1. magnesium oxide (MgO), V_O–N_O, charge 0, spin 1/2, about C2v symmetry, nucleus: Mg with 5 O at 2.02 to 2.09 Å, with the most spin, mean of 2 alike: r2SCAN on HSE06 geometries ²⁵Mg NQCC 5.24 MHz, Voronoi spin population of the atom 0.137 electrons
2. alpha-Al2O3 (R-3c), Ca on Al's site next to a vacancy of Al, charge -3, spin 1/2, about C1 symmetry, nucleus: O with 3 Al at 1.79 to 1.91 Å, 2.2 Å from the atom with the most spin: HSE ¹⁷O principal hyperfine coupling constant (smallest in magnitude) -22.7 MHz, oxygen-17 hyperfine interaction tensor eigenvalue with the middle absolute value -22.8 MHz, oxygen-17 hyperfine interaction tensor eigenvalue farthest from zero -142 MHz, core-polarization contribution to the ¹⁷O isotropic hyperfine coupling constant 32.5 MHz
3. amorphous As2Se3, reaction As-Se + HF → As-F + H-Se of one molecule with one As-Se bond, at one 2.49 Å bond picked for a low transition state, with the attacked As bonded to 3 Se, and the leaving Se to 2 As at an angle of 90° to the bond, at the transition state: r2SCAN+rVV10 (remark: a learned potential made the glass) imaginary frequency ω_i of the unstable mode in an otherwise rigid glass 232 cm-1, leaving-group distance d(As–Se_lg) at the attacked As 4.11 Å, As–F distance (attacked atom to the molecule's F) 2.08 Å, d(F_molecule–H_transferred) 1.35 Å, interatomic distance between the departing Se and the migrating H 1.59 Å
4. TaB2 (P6/mmm), Li migration by the vacancy mechanism, on Ta's site, paired with a vacancy of Ta: r²SCAN Bader charge on Li in the most stable configuration 0.88 e, μ(Li) in the lowest-energy state 0 Bohr magnetons, defect relaxation volume in the ground state -6.9 Å3, d_min(Li-B) in the lowest-energy configuration 2.39 Å, d_min(Li-Ta) in the lowest-energy configuration 3.08 Å
5. the reaction CH3OH* → CH3O* + H* on Ru(0001) precovered with 1.3 dmbd per nm², 1.59 nm² cell, dmbd: 2,3-dimethylbutadiene: rev-vdW-DF2 O–H distance in the transition state, breaking bond 1.40 Å, absolute value of the transition-state imaginary frequency, frozen slab 1168 cm-1, net atomic Bader charges summed over the adsorbate in the transition state -0.40 e, zero-point energy contribution to the forward activation barrier -0.23 eV
6. Pt(111)/wz-Al₀.₆₇Sc₀.₃₃N(0001)/Pt(111) heterostructure under short-circuit conditions, 8 cation planes thick, ordered alloy with zigzag chains of the rarer cation, fcc Pt strained to fit the film, abrupt single-domain model, with Ru in place of the metal of the electrode's first plane at its top interface, polarized toward the top interface: LDA on r2SCAN+rVV10 geometries (remark: the same calculation in HSE06 missed its lab check) electron Schottky barrier height with polarization pointing away from the interface 1.48 eV, electron Schottky barrier height with polarization pointing toward the interface 1.47 eV, hole injection barrier at the electrode from which the polarization points away 1.27 eV, E_F − E_V at the interface that the polarisation points towards 1.28 eV
7. α-cristobalite SiO₂(101) with OSiMe3 and OH coverages of 2.4 and 2.4 nm⁻², C atom (in a molecule with no bond to the surface; bonded to 3 H and C; one of 4 alike) of intact adsorbed Si(OEt)4, coverage 0.61 per nm²: r2SCAN+rVV10 (remark: one of several forms of this termination) d_C-H 1.09 Å, d_C-C 1.51 Å, height z (z = 0 at the top heavy atom of the adsorbate-free surface) -0.1 Å
8. amorphous In₂O₃ (a-In₂O₃), O atom (bonded to 4 In at 2.13 to 2.28 Å) (the lower in coupling of 2 such), defect-free, quenched sample 7: r2SCAN with semicore states (remark: such values missed their lab check; a learned potential made the glass) ¹⁷O quadrupole coupling C_Q (eQV_zz/h) -2.27 MHz
9. a Si vacancy with added H near the interface of nitrided SiO2 on 4H-SiC(11-20), 2.2 Å into the 4H-SiC from interface 1: HSE (remark: one site in one model; the passivant doesn't stay bonded at the defect; the defect moves or rebonds away from this site; its depth differs with its charge) M_tot (spin) for charge state +1 2 Bohr magnetons, closest-neighbor bond length of the H atom, to N, charge state +1 1.026 Å, IAO charge of the H atom, charge state +1 0.33 e, highest Hirshfeld atomic spin density, on C, q = +1 1.09 Bohr magnetons
10. GaN (P63mc), recoiling N atom, wurtzite structure, bonded to 4 Ga, 192-atom cell at 0 K, kicked along [-1 0.57 0.43 0.55], 33° from pointing at a bonded neighbour, on a line that passes 1.1 Å from the Ga atom 1.6 Å ahead: r2SCAN molecular dynamics (remark: not checked against measurements; from the kinematics of one head-on collision with a free atom) minimum incident Xe ion energy to transfer the threshold displacement energy (any surviving defect) 47.1 eV, minimum incident electron energy to transfer the threshold displacement energy (any surviving defect) 95.7 keV
11. gas-phase ligand exchange Mo((CH3)3CN)2(N(CH3)2)2 + BH3 → MoH((CH3)3CN)2(N(CH3)2) + BH2N(CH3)2: ωB97X-D3(BJ) entropy of the singlet transition state for step 2 of 2 relative to the separated reactants at 298 K and 1 bar -180.2 J/(mol K), ZPE contribution to ΔH‡ referenced to infinitely separated reactants (singlet channel, step 2 of 2) 16.3 kJ/mol
12. isolated Ni adatom at the B-type step (triangular microfacet) on Pt(111): transition-state theory on RPBE with PBEsol's prefactor (remark: the same calculation in r2SCAN+rVV10 missed its lab check on barriers) k_terrace per path for hopping (T = 25 °C) 2.8e+08 s⁻¹, k_terrace per path for hopping (T = 100 °C) 1.8e+09 s⁻¹, k_terrace per path for hopping (T = 250 °C) 1.5e+10 s⁻¹, k_terrace per path for hopping (T = 400 °C) 4.9e+10 s⁻¹